DFT results

Task: estimate the r2SCAN meta-GGA result for monoclinic Na$_2$AgPS$_4$ (P2$_1$).
Answer: net magnetic moment 0.00 μB/atom

Task: estimate the optB86b-vdW result for tetragonal AuBi$_2$ (I4/mmm).
Answer: net magnetic moment 0.00 μB/atom

Task: estimate the r2SCAN meta-GGA result for hexagonal HfTiCrC$_3$ (P$\bar{6}$m2).
Answer: net magnetic moment 0.00 μB/atom

Task: estimate the r2SCAN meta-GGA result for tetragonal HgGaAlGeAs$_4$ (I$\bar{4}$).
Answer: net magnetic moment 0.00 μB/atom

Task: estimate the r2SCAN meta-GGA result for tetragonal YPaO$_4$ (I4$_1$/amd).
Answer: net magnetic moment 0.00 μB/atom

Q: What does vdW-DF3-opt2 give for trigonal MoTe$_2$ (P$\bar{3}$m1)?
A: The net magnetic moment is 0.00 μB/atom.

Q: What does r²SCAN+rVV10 give for hexagonal InMo$_3$Te$_3$ (P6$_3$/m)?
A: The net magnetic moment is 0.00 μB/atom.

Q: What does r²SCAN+U give for rhombohedral NiPtCr$_2$O$_6$ (R3) (remark: the magnetic order is undecided)?
A: The net magnetic moment is 0.20 μB/atom.

Task: estimate the r2SCAN meta-GGA result for tetragonal TlAlTe$_2$ (I4/mcm).
Answer: net magnetic moment 0.00 μB/atom

Q: What does r²SCAN+rVV10 give for Cs2CdGeSe4 (Pca21)?
A: The net magnetic moment is 0.00 μB/atom.

Task: estimate the r2SCAN meta-GGA result for orthorhombic Pb$_2$Cu$_3$InO$_7$ (Pmmm).
Answer: net magnetic moment 0.00 μB/atom

Task: estimate the r2SCAN meta-GGA result for C15 CaAl$_2$ (Fd$\bar{3}$m).
Answer: net magnetic moment 0.00 μB/atom